Compound  Symmetry  Case  Functional  Remark  Result
saturated AlN(101̄0) with one Al–NH₂ bond per topmost Al and one N–H bond per topmost N  -  band of the scissor of NH2 bonded to Hf (mixed with the scissor of NH2 bonded to Al; 3 modes per cell) at the reacting site before the step N-H* + N-Hf(NH2)3* → (N)2Hf(NH2)2* + NH3 (earlier: HfCl4 binds at N-H and loses Cl as HCl, then NH3 replaces the grafted group's Cl with NH2, releasing HCl (three times)), cell area 0.9 nm²  r²SCAN+rVV10  -  intensity-weighted mean harmonic frequency 1543 cm-1; harmonic wavenumber after deuteration (H → D) 1144 cm-1
Q³ α-cristobalite SiO₂(101) surface (4.9 SiOH nm⁻²)  -  band of the O-H stretch of weakly hydrogen-bonded OH bonded to Si (one mode per cell) at the reacting site after the step Ga-O-H* + HfCl4 → Ga-O-HfCl3* + HCl (earlier: GaMe3 binds at O-H and loses Me as CH4, then H2O replaces the grafted group's Me with OH, releasing CH4 (twice)), cell area 1.6 nm²  rev-vdW-DF2  such values missed their lab check in r2SCAN+rVV10; the product may have lower forms  wave number (harmonic) 3597 cm-1
pristine Rh(111) slab  -  band of the symmetric Rh-N stretch of NH bonded to N and two Rh (mixed with the skeletal bend at NH bonded to N and two Rh; skeletal bend at Rh bonded to N and 9 Rh; one mode per cell) at the reacting site after the step N2H4 → NHNH2* + H* (N2H4 dissociates at a bond to H), cell area 1.0 nm²  rev-vdW-DF2  such values missed their lab check in r2SCAN+rVV10; the product may have lower forms  wave number (harmonic) 490 cm-1
α-aluminum oxide  R3̄c, no. 167  C_O–F_O complex, charge -3, C1 symmetry, local vibrational mode: the 2nd highest of 2  HSE06 at r²SCAN's lattice  its lab check passed, but had no case like this; may lie within the host's longitudinal optical band  harmonic mode frequency ω (80-site supercell, Brillouin zone sampled at one point) 908 cm-1
2H-tungsten disulfide  P6₃/mmc, no. 194  N_S–Nb_W complex, 2H polytype, at the measured lattice, charge 0, Cs symmetry, local vibrational mode: the 3rd highest of 5  DFT (r2SCAN)  -  wave number within the harmonic approximation 591 cm-1; ν̃_harm (¹⁴N → ¹⁵N at the defect's N) 572 cm-1
hydroxylated monoclinic HfO2(-111), with 2.3 terminal OH and 2.3 bridging OH per nm²  -  band of the bend of OH bonded to two Hf (the higher in wavenumber of 2 such; 2 modes per cell) at the reacting site before the step O-H* + SiH3(NSi2H6) → O-SiH3* + disilazane, 1.3 nm² cell  r²SCAN+rVV10  such values missed their lab check in r2SCAN+rVV10  intensity-weighted mean harmonic frequency 1084 cm-1; harmonic wavenumber after deuteration (H → D) 786 cm-1
3C-silicon carbide  F4̄3m, no. 216  Al_Si–C_Si complex, 3C polytype, charge -1, Cs symmetry, local vibrational mode: the 2nd highest of 4, mostly of atoms other than the defect's C, in a phonon gap  DFT (r2SCAN)  its lab check passed, but had no case like this  wave number within the harmonic approximation 694 cm-1; harmonic frequency with ¹³C substituted for ¹²C at the defect C atom 693 cm-1; harmonic frequency with one ¹²C atom 1.68 Å from the defect's C replaced by ¹³C 687 cm-1
pristine Mo(110) slab  -  band of the C-C stretch of CH bonded to two C and Ru (mixed with the bend of CH bonded to two C and Ru; the higher in wavenumber of 2 such; 2 modes per cell) at the reacting site after the step RuCp2 → Ru(C5H5)* + C5H5*, cell area 1.1 nm²  rev-vdW-DF2  such values missed their lab check in r2SCAN+rVV10; the product may have lower forms  intensity-weighted mean harmonic frequency 1338 cm-1
Ge(100)-(2×1), with one SH and one H on each dimer, and every SH on the same side of the row  -  band of the bend of GeH bonded to three Ge (2 modes per cell) at the reacting site before the step S-H* + MoO2Cl2 → S-MoO2Cl* + HCl, 1.3 nm² cell  DFT-PBEsol  -  intensity-weighted mean harmonic frequency 522 cm-1
pristine Ru(0001) slab  -  band of the C-H stretch of CH3 bonded to N (the higher in wavenumber of 2 such; 2 modes per cell) at the reacting site before the step NMe2* → NMe* + CH3* (earlier: NMe2 is adsorbed alone), cell area 1.0 nm²  r²SCAN+rVV10  such values missed their lab check in r2SCAN+rVV10  intensity-weighted mean harmonic frequency 2983 cm-1; ν_anh (Morse estimate) 2818 cm-1; harmonic wavenumber after deuteration (H → D) 2178 cm-1
Si(100)-(2×1), with one H on each dimer atom  -  band of the rock of CH3 bonded to C (mixed with the rock of CH2 bonded to two C; rock of CH2 bonded to C and Si; one mode per cell) at the reacting site after the step Si-H* + Si(nPr)(OMe)3 → Si-Si(nPr)(OMe)2* + MeOH, 1.2 nm² cell  rev-vdW-DF2  the product may have lower forms  wave number (harmonic) 773 cm-1
pristine Ir(111) slab  -  band of the umbrella of CH3 bonded to C (one mode per cell) at the reacting site after the step Ru(EtCp)2 → C14H17Ru* + H* (Ru(EtCp)2 dissociates at a C-H bond of an ethyl's CH3), cell area 1.0 nm²  rev-vdW-DF2  such values missed their lab check in r2SCAN+rVV10; the product may have lower forms  wave number (harmonic) 1344 cm-1